Calculated properties

CH3 adsorbed on Si-terminated t-MoSi2(112) by r²SCAN+rVV10//rev-vdW-DF2 (remark: the same calculation in rev-vdW-DF2 missed its lab check on binding energies) -> harmonic free energy of adsorption at 10 Pa (200 °C) -1.56 eV, harmonic free energy of adsorption at 10 Pa (300 °C) -1.32 eV, harmonic free energy of adsorption at 10 Pa (400 °C) -1.09 eV
CH3CHCH2 adsorbed on C54-TiSi2(111) with Si termination by rev-vdW-DF2 (remark: this method missed its lab check on binding energies) -> harmonic free energy of adsorption at 10 Pa (200 °C) 0.60 eV, harmonic free energy of adsorption at 10 Pa (300 °C) 0.88 eV, harmonic free energy of adsorption at 10 Pa (400 °C) 1.16 eV
CH3I on β-Mo2N(001) with both Mo and N atoms in the terminating layer by optB88-vdW//rev-vdW-DF2 (remark: the same calculation in rev-vdW-DF2 missed its lab check on binding energies) -> harmonic free energy of adsorption at 10 Pa (200 °C) -0.06 eV, harmonic free energy of adsorption at 10 Pa (300 °C) 0.16 eV, harmonic free energy of adsorption at 10 Pa (400 °C) 0.37 eV
AlH2(hfac) on Rh(111), hfac: hexafluoroacetylacetonate by r²SCAN+rVV10//rev-vdW-DF2 (remark: the same calculation in rev-vdW-DF2 missed its lab check on binding energies; some starts fell apart, so it may be short-lived; the slab's lower magnetic state isn't used) -> harmonic free energy of adsorption at 10 Pa (200 °C) -2.44 eV, harmonic free energy of adsorption at 10 Pa (300 °C) -2.12 eV, harmonic free energy of adsorption at 10 Pa (400 °C) -1.81 eV
HCN_ads on ruthenium (10-15) by r²SCAN+rVV10//rev-vdW-DF2 (remark: the same calculation in rev-vdW-DF2 missed its lab check on binding energies) -> harmonic free energy of adsorption at 10 Pa (200 °C) -1.69 eV, harmonic free energy of adsorption at 10 Pa (300 °C) -1.43 eV, harmonic free energy of adsorption at 10 Pa (400 °C) -1.17 eV
HCN/Al3Ta(110) (Al-terminated) by r²SCAN+rVV10//rev-vdW-DF2 (remark: the same calculation in rev-vdW-DF2 missed its lab check on binding energies) -> harmonic free energy of adsorption at 10 Pa (200 °C) -0.13 eV, harmonic free energy of adsorption at 10 Pa (300 °C) 0.13 eV, harmonic free energy of adsorption at 10 Pa (400 °C) 0.39 eV
BHBr2_ads on tungsten (110) by optB88-vdW//rev-vdW-DF2 (remark: the same calculation in rev-vdW-DF2 missed its lab check on binding energies; some starts fell apart, so it may be short-lived) -> harmonic free energy of adsorption at 10 Pa (200 °C) -1.39 eV, harmonic free energy of adsorption at 10 Pa (300 °C) -1.12 eV, harmonic free energy of adsorption at 10 Pa (400 °C) -0.86 eV
SiCl2/Mo5Si3(110) (Si-terminated) by rev-vdW-DF2 (remark: this method missed its lab check on binding energies) -> harmonic free energy of adsorption at 10 Pa (200 °C) -1.26 eV, harmonic free energy of adsorption at 10 Pa (300 °C) -1.00 eV, harmonic free energy of adsorption at 10 Pa (400 °C) -0.75 eV